Computed values

| Compound | Space group | Functional | Remark | Computed electronic band gap [eV] |
|---|---|---|---|---|
| ordered GeZnSe0.5Te1.5 | P3m1 | r²SCAN+rVV10 | doubtful: the gap is so narrow that the bands may be crossed or inverted | 0.14 |